Computed values

compound  symmetry  method  remark  result
AlFeMn2  Imm2  r2SCAN+DMFT at 600 K with a fixed double counting, paramagnetic  -  DMFT gap in the paramagnetic phase 0.0 eV; largest equal-time local moment along one axis in DMFT 2.80 Bohr magnetons
VCsN2(331) surface  Fd-3m  r2SCAN meta-GGA  may be polar  surface energy per unit area 1.29 J/m²
spinel zinc gallium oxide  -  HSE06 hybrid DFT  -  calculated smallest valence-to-conduction band separation at the same k-point 4.61 eV
Sn6Cd3Ca2  Cmcm  r2SCAN meta-GGA  -  mean atomic volume 27.3 Å^3/atom